{"compound": "bare rutile TiO2(110)", "system": "ordered monolayer of the amine C6H7N (R-NH2 → RNH2*, R = phenyl), 5.23 molecules per nm², 2 per cell", "method": "optB88-vdW on rev-vdW-DF2 geometries", "remark": "this kind of calculation missed its lab check; sensitive to the slab's thickness; such changes were mostly too negative; not every molecule is bonded to the surface", "coating-induced work function change Δφ from the vacuum level shift under flat-band conditions [eV]": -0.64}